Si(100)-(2×1) with the dangling bond of each dimer atom saturated by H, band of the bend of SiH bonded to three Si (2 modes per cell) at the reacting site before the step Si-H* + AlMe3 → Si-AlMe2* + CH4, 1.2 nm² cell; rev-vdW-DF2 (remark: not checked against measurements); infrared intensity (per cell, field normal to the surface): 0.2 km/mol